With RPBE-D3//r2SCAN+rVV10, we obtain for SiH(NMe2)3 adsorbed on bare α-quartz SiO2(0001), closed by siloxane bridges (molecular adsorption, coverage 0.70 nm⁻²) (remark: not checked against measurements) an adsorption energy (negative if bound) of -0.56 eV.

Calculations on the Sb_Ir defect 0.6 Å beneath the Si-terminated (011) surface of IrSi (antimony atom shifts off its nominal site on relaxing, crystal axes b < a < c) with BEEF-vdW on rescaled rev-vdW-DF2 geometries (remark: the same calculation in rev-vdW-DF2 missed its lab check on pure metals; metastable, as the impurity lies lower away from the site) yield a substitution energy (Sb taken from gaseous SbH3 minus 3/2 H2, Ir returned to solid Ir) of -0.77 eV.

Calculations on the gas-phase dissociation ZnCl(iPr-amd) → ZnCl + iPr-amd (iPr-amd: N,N'-diisopropylacetamidinato) with r2SCAN-D4//ωB97X-D3(BJ) (remark: not checked against measurements) yield a bond dissociation energy at 0 K of 3.62 eV.

Calculations on a Ga atom (bonded to 5 O; 2.43 Å from the defect) at interstitial H (charge +1; as a hydroxyl; nearest metals Ga at 2.4 Å, Ga at 2.4 Å, Zn at 2.4 Å, Ga at 2.7 Å and Zn at 2.8 Å) in In-Ga-Zn oxide (amorphous, 1:2:1 metal atomic ratio) with DFT-r2SCAN (remark: such values missed their lab check; a learned potential made the glass) yield a quadrupole coupling C_Q of ⁷¹Ga of 14.1 MHz and a field-gradient asymmetry η of 0.63.

Calculations on a substitutional silver impurity in α-titanium with RPBE (remark: the same calculation in PBEsol missed its lab check) yield a relaxation volume of -0.1 Å³, a slope of the formation energy with tensile biaxial strain in the (001) plane of 20 meV/% and a slope of the formation energy with tensile strain under uniaxial stress along [100] of 6 meV/%.

Calculations on diffusion of the Al interstitial or interstitialcy along the Σ19 (331)[1-10] symmetric tilt grain boundary in diamond-cubic Si (charge +1) with DFT-PBEsol (remark: not checked against measurements; no finite-size charge correction; not relaxed in its magnetic state) yield a migration barrier in the easiest direction minus the bulk's of -0.50 eV.

With r2SCAN+rVV10//rev-vdW-DF2, we obtain for adsorbed C6H6 on the Si-terminated (112) surface of tetragonal MoSi2 (cell cross-section 1.65 nm^2) (remark: not checked against measurements; at best metastable in rev-vdW-DF2) a mean adsorption energy per adsorbate (negative if bound) (2.4 per nm²) of -0.63 eV.

Calculations on C penetration into Ru(0001) (carbon at 1.7 atoms per nm², moving from its lowest energy minimum at depths up to 2.15 Å to its lowest at depths of 2.15 to 4.3 Å) with RPBE on rescaled rev-vdW-DF2 geometries yield an overall barrier (without zero-point energy) of 2.37 eV.

With rev-vdW-DF2//r2SCAN+rVV10, we obtain for the reaction Mo(CO)6 → MoC6O6(NH2)* (in which the surface's Si-N bond parts, with what it took from the surface in brackets) at a full inhibitor layer of acetylacetone (enol) (bound by Hacac + NH2* → C5H7O2* + NH3; 3.4 per nm²), less one molecule per cell, on amorphous Si3N4 film surface with NH2 and NH site densities of 4.3 and 4.3 nm⁻², respectively (simulation cell cross-section 1.16 nm²) (remark: not checked against measurements; its edge-sharing tetrahedra may be unusually reactive; one patch of a glass that a learned potential made; the slab has a lower form) a reaction energy (from the separated reactants to the adsorbed products) of 0.34 eV.

With PBEsol on r2SCAN geometries, we obtain for glide on (111) with slip vector 1/2[1-10] in Ge (germanium) (Fd-3m) (shuffle-set slip, 10×10²⁰ conduction electrons per cubic centimeter) (remark: not checked against measurements) a unstable stacking fault energy (relaxed only along the normal) of 957 mJ/m².

Calculations on the gas-phase dissociation AlMe2(GeH3)⁺ → AlMe2⁺ + GeH3 with ωB97M-V//ωB97X-D3(BJ) (remark: not checked against measurements) yield a dissociation energy at 0 K of 0.73 eV.

Calculations on polar orthorhombic (Pca21) Hf0.5Zr0.5O2 with Nb on 12.5% of the cation sites and N on 6.25% of the anion sites (stress-free, one quasi-random Hf14Zr14Nb4O60N4 cell) with r2SCAN+rVV10 yield a mean Bader charge of Nb of 2.76 e, a mean Bader charge of Hf of 2.72 e, a mean Bader charge of Zr of 2.68 e, a mean Bader charge of O of -1.34 e and a mean Bader charge of N of -1.55 e.